Simulation summary

Task: estimate the r²SCAN+rVV10 result for the etch step (*O)2Si(OH)2 + H2O(g) → (*O)Si(OH)3 + *OH (H2O breaking the Si-O back bond; once the site has reacted with 1 H2O) on amorphous SiO2 with 1.4 free OH per nm² (at the Si that starts bonded to O at 1.61, O at 1.63, O at 1.63 and O at 1.64 Å, whose 1.61 Å bond breaks, 1.45 nm² cell) (remark: one patch of a glass that a learned potential made; one site of one small amorphous model; the surface is metastable, as it has a lower form).
Answer: interatomic distance between the newly bonded Si and O atoms in the product 1.62 Å and interatomic distance between the newly bonded O and H atoms in the product 0.96 Å